Q: What does r2SCAN meta-GGA give for a complex of a nitrogen substitutional and a tin substitutional in diamond cubic silicon [#227] (total spin moment of 1 μB in the 0 charge state and 0 μB in the -1 charge state) (remark: from an extrapolated curve; such barriers missed their lab check, and real ones can be far lower)?
A: The classical barrier for hole capture at charge state -1 (configuration-coordinate diagram) is 0.24 eV.